1. Sc-doped wurtzite GaN with Sc on 8.33% of cation sites, (0001) film, -2% epitaxial strain, one Ga$_{44}$Sc$_{4}$N$_{48}$ SQS supercell: r2SCAN+rVV10 mean Born effective charge of Ga (perpendicular to c) 2.62 e, mean Born effective charge of Ga (along c) 2.77 e, mean Born effective charge of Sc (perpendicular to c) 3.03 e, mean Born effective charge of Sc (along c) 3.16 e, mean Born effective charge of N (perpendicular to c) -2.66 e, mean Born effective charge of N (along c) -2.80 e